First-principles data

Formula & Symmetry & Functional & Remark & net magnetic moment μ [Bohr magnetons per atom] \\
\hline
Rb2CrAgH6 & P-3m1 & DFT-r2SCAN & - & 0.00 \\
Ag3SCl & R3 & DFT-r2SCAN & - & 0.00 \\
EuIrSbZn₂ & I4mm & DFT-r2SCAN & - & 0.00 \\
Cd2FeO4 & P21/c & r2SCAN+U & - & 0.00 \\
GdNdO₃ & Cmc2₁ & DFT-r2SCAN & 4f moments left out & 0.00 \\
H₄NiSr₂ & P3̄m1 & DFT-r2SCAN & - & 0.00 \\
CaO₂Zr & P6₃/mmc & DFT-PBE & - & 0.00 \\
Li3BN2 & P42/mnm & DFT-PBE & - & 0.00 \\
BaF₄Zn & I4₁/a & r2SCAN+rVV10 & - & 0.00 \\
Ag₂GeK₂Se₄ & Fddd & r2SCAN+rVV10 & - & 0.00 \\
CdTe₅Zn₄ & R3m & DFT-r2SCAN & - & 0.00 \\
HfO₄Sn & Pnc2 & r2SCANh & - & 0.00 \\